Q: What does r2SCAN+rVV10 give for monoclinic P21/c Hf0.5Zr0.5O2 with 6.25% cation-site Tm doping and 1.56% of O sites vacant for charge compensation (σ = 0, single SQS configuration, Hf15Zr15Tm2O63)?
A: The effective coordination number of Tm is 6.8, the mean bond length of Tm is 2.251 Å, the effective coordination number of Hf is 6.6, the mean bond length of Hf is 2.123 Å, the effective coordination number of Zr is 6.6 and the mean bond length of Zr is 2.137 Å.